Calculated properties

According to DD-PBE0 on HSE06 geometries, a substitutional Ni impurity in c-elemental silicon (charge +1, spin 1/2, about C3v symmetry, nucleus: Si with 4 Si at 2.36 Å, 7.64 Å from the atom with the most spin, mean of 3 alike) (remark: sensitive to the k-mesh) has a Voronoi atomic spin population ρ of 0.009 electrons.